Simulation summary

[transition-state theory on rev-vdW-DF2//r2SCAN+rVV10] bare TiN(100), WF6 adsorbed on a full inhibitor layer of butanethiol (bound by BuSH → C4H9S* + ½ H2; 5.6 per nm²), 1.78 nm² cell, gas at 10 Pa (remark: not checked against measurements; its electronic state is in doubt; the reference layer relaxed to a lower form; with estimated vibrations): log10 of the fractional coverage of physisorbed or chemisorbed intact molecules in equilibrium with the gas at 400 °C, not counting reactions = -9.4